Simulation summary

MoRu3Si2 [P4/mmm] was studied in r2SCAN meta-GGA, where its volume equals 13.1 Å³ per atom.

Within r2SCAN meta-GGA, NaCl-type SnTe (uniaxially strained by -1.6% along [001]) is found to have an energy relative to the unstrained cell of 3.529 meV/atom and a uniaxial stress, positive in tension of -2.232 GPa.

Within r2SCAN meta-GGA, rock-salt AlP [Fm-3m] is found to have a density of states within about 0.2 eV of the Fermi level of 0.283 states/eV per atom, a mean Fermi velocity of 6.425 10⁵ m/s, a shear modulus (Hill average) of 55.66 GPa, a Young's modulus (Hill average) of 143.0 GPa, an elastic constant C11 of 201.0 GPa and an elastic constant C12 of 65.47 GPa.

Within HSE06+D3(BJ), NbHf2Te6 [#163] (remark: doubtful: it includes the strain energy of another functional's geometry) is found to have an energy relative to the P-31m order with 67% unlike pairs of -0.178 meV/atom.